{"formula": "CO2 on Ge(100)-(2×1) with each dimer atom capped by a single H", "case": "undissociated, 0.78 molecules/nm²", "xc": "r2SCAN+rVV10", "surface deformation energy [eV]": 0.00, "distortion energy of the adsorbate, E_dist,ads [eV]": 0.00, "interaction energy of the deformed adsorbate and surface [eV]": -0.20, "E_c^nl contribution to E_ads [eV]": -0.13, "zero-point energy change upon adsorption (ΔZPE) [eV]": 0.01, "maximum harmonic frequency of the adsorbate [cm-1]": 2405}
{"formula": "amorphous oxide of Ga and Zn in the atomic ratio 1:2", "case": "O atom (neighbours Zn at 1.86 Å (which has 2 O), Zn at 1.90 Å (4 O), Zn at 2.05 Å (4 O), Zn at 2.10 Å (4 O); 2.67 Å from the defect) at an O vacancy (charge 0; the missing O was bonded to 1 Ga and 3 Zn; nearest metals Zn at 1.4 Å, Ga at 1.7 Å, Zn at 2.5 Å, Zn at 2.7 Å and Zn at 2.8 Å)", "xc": "HSE06 ΔSCF on r2SCAN geometries", "remark": "not checked against measurements; a learned potential made the glass", "O 1s binding energy relative to the average for oxygen in the defect-free film [eV]": -0.21}
{"formula": "O vacancy with Mg in place of Hf beside it near the interface of amorphous HfO2 on amorphous SiO2", "case": "0.3 Å into the a-HfO2 from interface 1", "xc": "HSE", "remark": "one site in one model; a lower structure may be missing; a hybrid's energy for a metal is a doubtful reference; not checked against measurements", "passivation reaction energy (negative if exothermic) exchanging atoms with hcp Mg and hcp Hf (Fermi level at mid-gap of amorphous HfO2) [eV]": 1.34}
{"formula": "F(ads) on Ru(0001) predosed with O to 3.9 atoms per nm²", "case": "supercell area of 1.02 nm²", "xc": "RPBE//rev-vdW-DF2", "remark": "the same calculation in rev-vdW-DF2 missed its lab check on clean surfaces", "adsorption energy E_ads (negative = bound) [eV]": -3.69, "adsorption energy difference from the bare surface (positive if weaker) [eV]": 0.05}